[r²SCAN-D4//ωB97X-D3(BJ)] gas-phase dissociative ionization e⁻ + GaMe2(acac) → GaMe(acac) + CH3⁺ + 2 e⁻, acac: acetylacetonato (remark: not checked against measurements): thermochemical threshold energy at 0 K = 13.26 eV
[B2GP-PLYP-D3(BJ)//ωB97X-D3(BJ)] gas-phase dissociative electron attachment e⁻ + MoO2Cl(OMe) → MoO2(OMe)⁻ + Cl (remark: not checked against measurements): thermochemical threshold energy at 0 K = 2.74 eV
[PBE0-D3(BJ)//ωB97X-D3(BJ)] gas-phase dissociative ionization e⁻ + Ta(allyl)Cl4 → Ta(allyl)Cl3 + Cl⁺ + 2 e⁻ (remark: not checked against measurements): thermochemical threshold energy at 0 K = 16.25 eV
[B2GP-PLYP-D3(BJ)//ωB97X-D3(BJ)] B⁺ + I + 2e⁻ channel of gas-phase BI electron ionization (remark: not checked against measurements): thermochemical threshold energy at 0 K = 11.77 eV
[ωB97M-V//ωB97X-D3(BJ)] the gas-phase dissociative ionization e⁻ + TeH(OMe) → TeH + OCH3⁺ (rearranged) + 2 e⁻ (remark: not checked against measurements): thermochemical threshold energy at 0 K = 9.10 eV
[ωB97M-V//ωB97X-D3(BJ)] the gas-phase dissociative ionization e⁻ + MoEtCl → MoCl⁺ + C2H5 + 2 e⁻ (remark: not checked against measurements): thermochemical threshold energy at 0 K = 10.46 eV
[B2GP-PLYP-D3(BJ)//ωB97X-D3(BJ)] gas-phase electron-impact dissociative ionization e + CoHF → CoH⁺ + F + 2e (remark: not checked against measurements): thermochemical threshold energy at 0 K = 13.00 eV
[B2GP-PLYP-D3(BJ)//ωB97X-D3(BJ)] gas-phase dissociative ionization e⁻ + ScCl3(OMe2) → ScCl3⁺ + Me2O + 2 e⁻ (remark: not checked against measurements): thermochemical threshold energy at 0 K = 12.54 eV
[r²SCAN-D4//ωB97X-D3(BJ)] dissociative attachment process e + WCl4Br → Br + WCl4⁻ in the gas phase (remark: not checked against measurements): thermochemical threshold energy at 0 K = 0.35 eV
[ωB97M-V//ωB97X-D3(BJ)] electron-attachment-induced cleavage of vapor-phase AlCl(AsH3) into neutral Al(AsH3) and the atomic chlorine anion (remark: not checked against measurements): thermochemical threshold energy at 0 K = 1.63 eV
[r²SCAN-D4//ωB97X-D3(BJ)] gas-phase dissociative electron attachment e⁻ + Sn(OH)(acac) → Sn(OH)⁻ + acac, acac: acetylacetonato (remark: not checked against measurements): thermochemical threshold energy at 0 K = 2.93 eV
[r²SCAN-D4//ωB97X-D3(BJ)] the gas-phase dissociative electron attachment e⁻ + PGMEA → CH3OCH2CH(CH3)OCO⁻ + CH3, parent molecule: 1-methoxy-2-propyl acetate (remark: not checked against measurements): thermochemical threshold energy at 0 K = 2.41 eV
[B2GP-PLYP-D3(BJ)//ωB97X-D3(BJ)] electron-impact ion-pair formation from gas-phase SiHF2 giving SiF2⁺ and H⁻ (remark: not checked against measurements): thermochemical threshold energy at 0 K = 11.88 eV
[ωB97M-V//ωB97X-D3(BJ)] dissociative attachment process e + GeF4 → F + GeF3⁻ in the gas phase (remark: not checked against measurements): thermochemical threshold energy at 0 K = 1.39 eV
[r²SCAN-D4//ωB97X-D3(BJ)] the gas-phase dissociative ionization e⁻ + Si(OMe)(OEt) → Si(OEt)⁺ + OCH3 + 2 e⁻ (remark: not checked against measurements): thermochemical threshold energy at 0 K = 10.75 eV
[B2GP-PLYP-D3(BJ)//ωB97X-D3(BJ)] electron-impact ion-pair formation from gas-phase RuF2 giving RuF⁺ and F⁻ (remark: not checked against measurements): thermochemical threshold energy at 0 K = 10.04 eV
[r²SCAN-D4//ωB97X-D3(BJ)] gas-phase electron-impact dissociative ionization IrHCl2 + e⁻ → H⁺ + IrCl2 + 2e⁻ (remark: not checked against measurements): thermochemical threshold energy at 0 K = 16.44 eV
[ωB97M-V//ωB97X-D3(BJ)] the gas-phase ion-pair formation e⁻ + Hf(CH2SiMe3)Cl3 → HfCl3⁻ + CH2SiMe3⁺ (rearranged) + e⁻ (remark: not checked against measurements): thermochemical threshold energy at 0 K = 8.59 eV
[ωB97M-V//ωB97X-D3(BJ)] dissociative attachment process e + InCl(NH2)2 → Cl + In(NH2)2⁻ in the gas phase (remark: not checked against measurements): thermochemical threshold energy at 0 K = 2.28 eV
[CCSD(T)//ωB97X-D3(BJ)] gas-phase dissociative electron attachment e⁻ + SiEt(OMe) → SiEt + OCH3⁻ (remark: not checked against measurements): thermochemical threshold energy at 0 K = 3.19 eV
[PBE0-D3(BJ)//ωB97X-D3(BJ)] the gas-phase dissociative electron attachment e⁻ + SnBr4 → SnBr3 + Br⁻ (remark: not checked against measurements): thermochemical threshold energy at 0 K = -0.36 eV
[PBE0-D3(BJ)//ωB97X-D3(BJ)] the gas-phase dissociative electron attachment e⁻ + Me2NNH2 → CH3NNH2⁻ + CH3, parent molecule: 1,1-dimethylhydrazine (remark: not checked against measurements): thermochemical threshold energy at 0 K = 2.80 eV
[PBE0-D3(BJ)//ωB97X-D3(BJ)] the gas-phase dissociative electron attachment e⁻ + BMe2(OiPr) → BMe(OiPr) + CH3⁻ (remark: not checked against measurements): thermochemical threshold energy at 0 K = 4.29 eV
[PBE0-D3(BJ)//ωB97X-D3(BJ)] electron-impact fragmentation of CrO2I2 gas into the anion CrO2I⁻ and the atomic cation I⁺ (remark: not checked against measurements; the double hybrid and the other functionals disagree; includes a large, rough spin-orbit shift): thermochemical threshold energy at 0 K = 8.50 eV